When Rb2NaCuCl6 in Fm-3m, cubic is calculated with r2SCAN+rVV10, the distance to the next valence band of its spin is 0.00 eV. When Y2Be2SiO7 in P-421m is calculated with r2SCAN, the elastic constant (C11) is 320 GPa, the elastic constant (C12) is 124 GPa, the elastic constant (C13) is 92.9 GPa, the elastic constant (C33) is 297 GPa, the elastic constant (C44) is 83.0 GPa and the elastic constant (C66) is 113 GPa. When BaLaSn2 in Cmcm, orthorhombic is calculated with r2SCAN, the formation energy is -0.85 eV/atom. We ran r2SCAN on Y3Mn2Co7 in R-3m and found that its electrons per atom (filled shells, Y 4d) is 2.3, its band centre from the Fermi level (filled shells, Y 4d) is -2.38 eV, its electrons per atom (filled shells, Mn 3d) is 5.7, its band centre from the Fermi level (filled shells, Mn 3d) is -2.34 eV, its electrons per atom (filled shells, Co 3d) is 7.8 and its band centre from the Fermi level (filled shells, Co 3d) is -2.30 eV.